First-principles data

crystal & system & method & remark & segregation energy at the most stable site, relative to the most stable site in bulk Cu (negative = bound) [eV] \\
\hline
F at the [001] Σ17 (410) symmetric tilt GB in fcc Cu & number of solute atoms per unit GB area = 1.26 nm⁻² & r2SCAN meta-GGA & this method missed its lab check & -1.17 \\